## YAcB₂O₆ in C2/c, no. 15
HSE06 hybrid DFT results
calculated energy band gap: 6.47 eV

## Ga₂Hf₅Sb in I4/mcm, no. 140
r2SCAN meta-GGA results
shortest Hf–Ga bond length: 2.78 Å
shortest Hf–Sb bond length: 2.97 Å

## Rb₂TeS₄ in C2/m, no. 12
r2SCAN+rVV10 results
E_hull: 0.0 meV per atom
cohesive energy: 3.11 eV per atom
D_calc: 3.52 g/cm3
energy of formation including the spin-orbit interaction: -0.754 eV per atom

## Rh₂ZrMg in P4/mmm, no. 123
r2SCAN meta-GGA results
real part ε_1 of the complex permittivity for 633 nm light: -3.3
imaginary dielectric function ε_2(633 nm): 17

## C10H15N3OS in P-1
r2SCAN+rVV10 results
shortest H–N bond length: 1.03 Å
shortest C–H bond length: 1.09 Å
shortest C–N bond length: 1.16 Å
shortest C–O bond length: 1.25 Å
smallest carbon–carbon separation d_min: 1.40 Å
shortest C–S bond length: 1.74 Å

## U₂MnCs₂Te₆ in C2/m, no. 12
r2SCAN+rVV10 results
Cs 5p PDOS per atom integrated over occupied states: 6.0
occupied Cs 5p band centre relative to E_F: -9.30 eV
Mn 3d PDOS per atom integrated over occupied states: 5.4
occupied Mn 3d band centre relative to E_F: -3.56 eV
U 6d PDOS per atom integrated over occupied states: 2.4
U 5f PDOS per atom integrated over occupied states: 2.9

## PdZr₆Te₂ in P-62m, no. 189
r2SCAN meta-GGA results
mean atomic volume: 21.9 Å^3/atom

## AgGeIO6 in P-31c
r2SCAN meta-GGA results
Ag 4d PDOS per atom integrated over occupied states: 9.9
occupied Ag 4d band center relative to the valence band maximum: -1.06 eV
Ge 4s PDOS per atom integrated over occupied states: 0.6
occupied Ge 4s band center relative to the valence band maximum: -9.33 eV
Ge 4p PDOS per atom integrated over occupied states: 0.9
occupied Ge 4p band center relative to the valence band maximum: -6.12 eV